DFT results

With DFT (r2SCAN), we obtain for Co1 La1 Mg4 [Pmma] (remark: metallic, and in good metals electrons carry most of the heat) a Pugh's ratio B/G of 1.67, a longitudinal sound velocity of 4.63 km s⁻¹, a transverse sound velocity of 2.67 km s⁻¹, a mean acoustic wave velocity of 2.97 km s⁻¹, a T_D of 312 K and a minimum lattice thermal conductivity of 0.69 W/m-K.
Calculations on Y2PdZn [P4/mmm] with DFT (r2SCAN) yield a 4d-projected electron count per Y site in the occupied bands of 2.2, an yttrium 4d band centre (filled states only, Fermi level at zero) of -1.99 eV, a 4d-projected electron count per Pd site in the occupied bands of 9.3, a palladium 4d band centre (filled states only, Fermi level at zero) of -3.30 eV, a 3d-projected electron count per Zn site in the occupied bands of 9.9 and a zinc 3d band centre (filled states only, Fermi level at zero) of -7.26 eV.
Calculations on Ho1 Pt2 Si2 [P4/nmm] with DFT (r2SCAN) yield a spectral reflectance R(λ) at 450 nm of 35 %, a spectral reflectance R(λ) at 550 nm of 41 %, a spectral reflectance R(λ) at 633 nm of 47 % and a spectral reflectance R(λ) at 650 nm of 49 %.
With DFT (r2SCAN), we obtain for TiNbGa2 [Amm2] a 3d-projected electron count per Ti site in the occupied bands of 2.8, a titanium 3d band centre (filled states only, Fermi level at zero) of -1.33 eV, a 4d-projected electron count per Nb site in the occupied bands of 4.4, a niobium 4d band centre (filled states only, Fermi level at zero) of -1.82 eV, a 4s-projected electron count per Ga site in the occupied bands of 1.0 and a gallium 4s band centre (filled states only, Fermi level at zero) of -6.98 eV.
Calculations on RbYCu2Sb2 [P-3m1] with r2SCAN+rVV10 yield a dip position in the reflection spectrum of 420 nm and a dip reflectance of 33 %.
With DFT (r2SCAN), we obtain for Al4 Ir1 Pt1 Sc2 [Amm2] (remark: metallic, and in good metals electrons carry most of the heat) a Pugh's ratio B/G of 2.09, a longitudinal sound velocity of 5.35 km s⁻¹, a transverse sound velocity of 2.89 km s⁻¹, a mean acoustic wave velocity of 3.22 km s⁻¹, a T_D of 371 K and a minimum lattice thermal conductivity of 0.93 W/m-K.
With r2SCAN+U+rVV10, we obtain for Br4 Cl2 Rb2 W1 [C2/m] an average tungsten spin moment with its induced spin polarisation included of 2 Bohr magnetons.
Calculations on Cu1 F6 In1 Tl1 [Imma] with DFT (r2SCAN) yield an effective mass of electrons along the crystallographic c axis of 2.8 m0, an electron mass parallel to the a-axis of 3.1 m0 and an electron effective mass m_e* along the b direction of 4.0 m0.